Calculated properties

[PBE0-D3(BJ)//ωB97X-D3(BJ)] the gas-phase dissociative ionization e⁻ + VEt4 → VEt3 + C2H5⁺ + 2 e⁻ (remark: not checked against measurements): 0 K thermochemical threshold energy = 10.08 eV
[r²SCAN+rVV10 on rescaled rev-vdW-DF2 geometries] outward diffusion of Cl at the Si-terminated NbSi2(10-12) surface, 1.0 Cl atoms/nm², from its most stable site up to 2.15 Å deep to that on the surface (remark: not checked against measurements; a host atom moved far off its site; metastable, as a structure with a displaced host atom lies over 1 eV lower; a lower route may have been missed; not the effective barrier, as the route passes a lower minimum that would trap the atom): transition-state energy relative to the initial state, excluding zero-point energy = 0.16 eV
[r²SCAN] niobium nitride in P6̄m2, #187, Bi substitutional on Nb: Bader charge on Bi = 0.89 e, Bi site moment, m(Bi) = 0 μB, relaxation volume = 8.6 Å³, shortest Bi-N interatomic distance = 2.42 Å, shortest Bi-Nb interatomic distance = 2.92 Å
[HSE] wurtzite GaN in P63mc, interstitial Ru, charge +1, spin 1/2, about Cs symmetry, nucleus: Ga with 4 N at 1.84 to 2.14 Å and 1 Ru at 2.28 Å, 2.28 Å from the atom with the most spin, mean of 2 alike (remark: this charge is never the stable one; the isotropic part lacks core polarization): ⁶⁹Ga isotropic hyperfine coupling = -25.0 MHz, b(⁶⁹Ga) (axial hf term, A∥ = a + 2b) = 3.18 MHz
[PBEsol on HSE06 geometries] alpha-alumina in R3̄c, #167, N substitutional on O neighboring Cu in an interstitial position, charge +2, spin 1, about C1 symmetry, nucleus: O with 4 Al at 1.90 to 2.09 Å and 1 Cu at 1.94 Å, 1.94 Å from the atom with the most spin, mean of 2 alike (remark: the sign means little, as η is near 1): electric quadrupole interaction constant eQV_zz/h of O-17 = 2.75 MHz
[DD-RSH-CAM] ordered Mg₀.₅Zn₀.₅O in Pmc2₁, #26, Fe substitutional on Zn, chemically ordered alloy (remark: this method missed its lab check): highest thermodynamically stable charge state = 3 e, lower end of the stable charge-state range = 0.00 e
[rev-vdW-DF2//r²SCAN+rVV10] (101)-oriented alpha-cristobalite SiO₂ with a silanol number of 4.9 OH/nm2 (all single silanols), reaction O-AlH2(NMe3)* + NH3 → O-AlH(NH2)(NMe3)* + H2 (co-reactant's ligand exchange; following O-H* + AlH3(NMe3) → O-AlH2(NMe3)* + H2; the grafted Al is bonded to one O of the surface), 1.63 nm² supercell (remark: not checked against measurements): pre-reaction adsorption energy (negative = energetically favorable) = -0.68 eV, final-state energy with the by-product desorbed, referenced to the isolated reactants = -0.94 eV, energy of the adsorbed products relative to the separated reactants, prior to desorption = -1.01 eV, desorption energy E_des of the gaseous product = 0.08 eV
[PBEsol on r²SCAN geometries] an extra Ir atom in amorphous ZrO2, charge +3, Fermi level at mid-gap, mean over cells' lowest sites (remark: not checked against measurements; a learned potential made the glass): incorporation energy with respect to bulk Ir = 2.53 eV, solution energy (atomic Ir reference) = -5.84 eV
[r²SCAN+rVV10//rev-vdW-DF2] SiH₂Cl on Si-terminated NiSi₂(111) with 5.2 preadsorbed CH₂CHCH₂ per nm², surface cell area 1.15 nm² (remark: the same calculation in rev-vdW-DF2 missed its lab check on clean surfaces; the surface itself rearranges; the layer has a lower arrangement that the search missed; the search may have missed a lower arrangement of the layer): formation energy taking SiH₄(g), HCl(g) and H₂(g) as reference states = -1.38 eV, change in adsorbate binding energy from the clean surface (positive = weakened, negative = strengthened) = 0.26 eV
[ωB97X-D3(BJ)] oxidative addition RuH₂(PF₃)₃(g) + Si₂H₆(g) → RuH₂(SiH₃)₂(PF₃)₃(g) (remark: an atom bridges the metal and another atom in the product; the path may end in a higher isomer of the product): ΔS of reaction at 1 bar and 298 K = -186.7 J/(mol K), ΔZPE of reaction = 11.2 kJ/mol
[RPBE at r²SCAN's lattice] baddeleyite (zirconia), C substitutional on O neighboring a Nb substitutional on Zr, charge +3, at a 3-fold site of O, C1 symmetry, local vibrational mode: the only one (remark: its lab check passed, but had no case like this): mode frequency (harmonic) = 906 cm^-1
[HSE] substitutional H on an O site in amorphous indium germanium oxide (In/Ge = 5/1), Fermi level at E_c, μ referenced to ½E[O₂] and ½E[H₂] (remark: a learned potential made the glass; not checked against measurements): standard deviation of the site-dependent formation energy for the charge state q = +1 = 0.24 eV
[HSE] Al7BN8 in Cm, Ir on B's site, an ordered alloy (remark: spin-orbit coupling matters here, and is left out; less sure for a partly filled d or f shell; a charge may not be stable; the carriers may be the host's own; the host's gap may be too narrow): (3−/4−) transition level above the valence band = 4.94 eV, (3−/4−) transition level below the conduction band = 0.11 eV
[r²SCAN+rVV10] β-Si₃N₄(0001) (NH₂: 6.0 nm⁻², NH: 6.0 nm⁻²), band of the antisymmetric C-H stretch of CH3 bonded to C (12 modes per cell) at the reacting site after the step N-H* + Mo(NtBu)2(NMe2)2 → N-Mo(NtBu)2(NMe2)* + HNMe2, cell area 1.5 nm² (remark: the product may have lower forms): mean length of the bonds involved in the stretch = 1.093 Å, Cartesian IFC between the bonded atoms in the bond direction = 29.7 eV/Å²
[GGA-PBEsol] diffusion of the pair of substitutional Mo and a vacancy on Si sites along the (131) twin boundary in C54 TiSi2, with a the shortest axis and c the longest (remark: not checked against measurements): segregation energy relative to the same defect in bulk TiSi₂ (negative = favourable) = -1.73 eV
[r²SCAN on HSE06 geometries] 2H-aluminum nitride, Mg substitutional on Al neighboring a Mg substitutional on Al, charge +1, spin 3/2, about C1 symmetry, nucleus: N with 3 Al at 1.90 to 1.94 Å and 1 Mg at 2.13 Å, 3.46 Å from the atom with the most spin: e²Qq/h (¹⁴N) = 4.36 MHz, ∫(ρ↑ − ρ↓) dV over the atom's Voronoi cell = 0.559 electrons
[r²SCAN] an N vacancy with added H near the interface of Al2O3 on Al0.25Ga0.75N(0001), 1.5 Å into the Al0.25Ga0.75N from interface 1, the Ga face, (0001), of Al0.25Ga0.75N against Al2O3 (remark: one site in one model; includes a wider rearrangement of the stack; its depth differs with its charge; not checked against measurements): binding energy E_b referenced to an isolated H atom, positive for a bound state, with the defect charge unchanged at -1 = 2.29 eV, binding energy E_b referenced to an isolated H atom, positive for a bound state, with the defect charge unchanged at -2 = 2.82 eV
[HSE06-D3(BJ) on r²SCAN+rVV10 geometries] one S atom on free-standing monolayer 1H-WSe2 with one Se vacancy in the upper face (remark: r2SCAN+rVV10 missed the one such barrier measured; bonds of the sheet break open; the atom probably desorbs more easily than it passes; partly strain, at r2SCAN+rVV10's lattice constant): penetration barrier from the landing site, approaching from above = 7.55 eV, barrier for passage through the layer for an atom arriving from below, measured from where it lands = 2.41 eV
[HISS] Mo_Al near the a-Al₂O₃/a-InGa₃Zn₂O₈ interface, layer: amorphous InGa₃Zn₂O₈, distance from interface 1: 0.0 Å, bonded atoms: 5 O (remark: one site in one model): effective correlation energy U_eff at charge state +2 = 1.29 eV
[LDA] tetragonal P42/nmc HfO₂ co-doped with Y on 6.25% of cation sites and H on 3.12% of anion sites, relaxed lattice parameters and positions (zero stress), one Hf₃₀Y₂O₆₂H₂ SQS, no configurational averaging (remark: not checked against measurements): mean high-frequency relative permittivity = 5.21
[CCSD(T)//ωB97X-D3(BJ)] SiHCl₂CH₃ + HCl → SiHCl₃ + CH₄ (gas-phase protonolysis): ΔH of reaction at 298 K = -79.6 kJ/mol
[HSE06 on r²SCAN geometries] Ga₂O₃ in the amorphous phase, O atom (bonded to 3 Ga; 2.69 Å from the defect) at interstitial H (charge -1; as H on metal; nearest metals Ga at 1.5 Å, Ga at 2.5 Å, Ga at 2.8 Å, Ga at 3.2 Å and Ga at 3.4 Å) (remark: such values missed their lab check; a learned potential made the glass; usually not the lowest form at this charge): ¹⁷O C_Q = 5.51 MHz
[HSE] hexagonal lanthanum oxide in P3̄m1, #164, Hf substitutional on La neighboring an Y substitutional on La, charge-state-specific ground-state geometry (remark: not checked against measurements): variation in defect formation energy with Fermi level at the top of the valence band, charge state -1, isotropic volume change of -1.5% = -15 meV, variation in defect formation energy with Fermi level at the top of the valence band, charge state -1, isotropic volume change of +1.5% = -22 meV, formation enthalpy change of the defect in charge state -1 with -2% equibiaxial strain in the (001) plane, Fermi energy at the valence-band edge = -320 meV, formation enthalpy change of the defect in charge state -1 with +2% equibiaxial strain in the (001) plane, Fermi energy at the valence-band edge = 31 meV, ΔE_form (-1% strain, uniaxial stress ∥ [100], q = -1, E_F at VBM, most stable orientation) = -90 meV, ΔE_form (+1% strain, uniaxial stress ∥ [100], q = -1, E_F at VBM, most stable orientation) = -59 meV
[rev-vdW-DF2] Mo(CH2CHCHCH2)2(CH2CHCHCH) adsorbed on Mo(110): longest C–H bond in the adsorbed species = 1.15 Å
[PBEsol on HSE06 geometries] SiO2 on GaN(1-100), N vacancy (charge +3; 4.4 Å into the GaN from the interface; nearest its centre are Ga at 2.4 Å, Ga at 2.4 Å and Ga at 2.4 Å) in a stack (remark: atoms' shifts narrowly missed their lab check; one small model of the interface): initial-state ΔBE(Ga 2p) due to the defect (single atom, 3rd highest ΔBE of 3 site types 2.4 Å from defect center) = 1.97 eV, defect-caused initial-state shift of the Ga 2p binding energy averaged over the 2 atoms 2.4 Å from the defect's center that form the 2nd highest-valued of 3 sorts there = 2.09 eV, defect-induced Ga 2p core-level binding energy shift (initial-state approximation, single atom at 2.4 Å from the defect centre, highest-valued of 3 groups there) = 2.16 eV, initial-state contribution to the defect-induced N 1s binding-energy shift of an atom 3.1 Å from the defect's center = 1.49 eV, N 1s initial-state CLS induced by the defect, mean over 5 atoms at a distance of 3.2 Å from the defect centre, 3rd highest in value among 3 atom classes at that distance = 1.40 eV, defect-caused initial-state shift of the N 1s binding energy averaged over the 3 atoms 3.2 Å from the defect's center that form the 2nd highest-valued of 3 sorts there = 1.48 eV
[r²SCAN] polar orthorhombic HfO₂ (space group Pca2_1) with 3.12% of the cations replaced by La and 1.56% of the anions replaced by H, σ = 0, one Hf₃₁LaO₆₃H SQS supercell, coherent polarization reversal with polar/spacer layer exchange (remark: not checked against measurements; another path to the same state is lower): ΔE_sw (switching barrier) = 65.0 meV per formula unit
[r²SCAN] zirconium diboride in P6/mmm, #191, Be diffusing interstitially: Bader charge on Be at the saddle point = 1.23 e, Be magnetic moment at the saddle point = 0 μB, relaxation volume at the saddle point = 9.7 Å³, shortest Be–B separation in the transition-state geometry = 1.78 Å, shortest Be–Zr separation in the transition-state geometry = 2.03 Å
[HSE06 on r²SCAN geometries] InGaZnO₄ in the amorphous phase, O atom (bonded to 2 In and 1 Ga; 2.98 Å from the defect) at an O vacancy with one H 2.6 Å away (charge -1; as H on metal; the missing O was bonded to 1 In, 1 Ga and 1 Zn; the metals nearest to the vacant site are In at 1.5 Å, Ga at 1.6 Å, Ga at 2.6 Å, Ga at 3.5 Å and Ga at 3.6 Å) (remark: such values missed their lab check; a learned potential made the glass; the structure isn't a minimum in HSE06; metals trap two of the electrons, and in HSE06 such forms are almost never as stable as charge +1): ¹⁷O C_Q = 5.93 MHz
[r²SCAN] molybdenum phosphide in P6̄m2, #187, Be substitutional on P (remark: not checked against measurements): solution energy of Be relative to bulk Be and bulk P = 1.68 eV
[GGA-PBEsol] single Zn adatom on 1L h-BN (remark: the same calculation in r2SCAN+rVV10 missed its lab check on metal adatoms): ΔE_ads from the free atom (negative = exothermic) = -0.049 eV
[ωB97M-V/SMD//B3LYP-D4 with 12 explicit outer waters] solution-phase equilibrium [Sb(HO₂)(OH)₅]⁻ ⇄ [Sb(O₂)(OH)₅]²⁻ + H⁺ (solvent: water), ligand, in any protonation state: peroxide (remark: this method missed its lab check; the method's mean absolute error on like measurements is 1.6 log units): ionisation constant pKa at 25 °C = 14.1, standard molar Gibbs energy of reaction at 25 °C = 80.4 kJ/mol
[r²SCAN] zincblende Si₀.₅Ge₀.₅ in F4̄3m, #216, Sn substitutional on Ge neighboring F in an interstitial position, an ordered alloy, charge -1, C3v symmetry, atom: the defect's F, with 1 Si as neighbours (remark: may depend on the cell's size and k-points): largest principal self-force constant with all other atoms frozen = 8.13 eV/Å², second-largest eigenvalue of the single-atom Hessian (all other atoms frozen) = 4.43 eV/Å², on-site IFC (softest axis, other atoms fixed) = 4.40 eV/Å²